We ran r2SCAN meta-GGA on the 121Sb Mössbauer spectrum of Tl3Fr2Sb in C2/c, monoclinic and found that its Sb IS vs. InSb is -0.88 mm/s, its quadrupolar coupling constant at the Sb nucleus is 7.19 mm/s, its Sb-site V_zz is -16.4 ×10²¹ V/m² and its asymmetry parameter η of the Sb EFG tensor is 0.77.

When the 121Sb Mössbauer spectrum of Mg3Sb2 in P-3m1 is calculated with r2SCAN+rVV10, the Sb IS vs. InSb is 1.29 mm/s, the quadrupolar coupling constant at the Sb nucleus is -1.39 mm/s, the Sb-site V_zz is 3.16 ×10²¹ V/m² and the asymmetry parameter η of the Sb EFG tensor is 0.00.

When the 121Sb Mössbauer spectrum of La4SnSbO in Cmcm is calculated with r2SCAN+rVV10, the Sb IS vs. InSb is 1.40 mm/s, the quadrupolar coupling constant at the Sb nucleus is 2.14 mm/s, the Sb-site V_zz is -4.89 ×10²¹ V/m² and the asymmetry parameter η of the Sb EFG tensor is 0.49.

We ran r2SCAN meta-GGA on the 121Sb Mössbauer spectrum of sodium hexafluoroantimonate in Fm-3m, cubic and found that its Sb IS vs. InSb is 10.35 mm/s and its quadrupolar coupling constant at the Sb nucleus is 0.00 mm/s.